compound & symmetry & system & theory & result \\
\hline
CI$_{4}$ & No. 121 & ε_[110] = +1.6%, uniaxial & B3LYP & calculated E$_{g}$ 2.35 eV \\
BiAgSb$_{2}$Te$_{4}$ & No. 65 & - & DFT-r2SCAN & cell volume per atom 30.3 Å³ per atom \\
MoTaCN & No. 156 & - & DFT-r2SCAN & ΔE$_{f}$ -0.53 eV atom⁻¹ \\
C$_{4}$H$_{12}$Ge & No. 62 & fixed C$_{4}$H$_{12}$Si cell & HSE06+D3(BJ) & calculated E$_{g}$ 6.92 eV \\
MoWS$_{3}$Se & - & free-standing 2D crystal, in-plane uniaxial ε = -1%, ⊥ shortest lattice translation & mTASK & hole effective mass m$_{h}$* harmonically averaged over directions 0.445 mₑ \\
CdAg$_{2}$SiSSe$_{3}$ & No. 8 & - & DFT-HSE06 & calculated E$_{g}$ 1.54 eV \\
C$_{4}$H$_{12}$F$_{4}$O$_{2}$Te$_{2}$Ge$_{2}$ & No. 2 & at p = 4.5 GPa & r²SCAN+rVV10 & calculated E$_{g}$ 3.38 eV \\
Ga$_{2}$MgGeO$_{6}$ & No. 146 & fixed MgGa$_{2}$SnO$_{6}$ cell & HSE06+BSE & median of the energy distribution of optical transitions 8.752 eV \\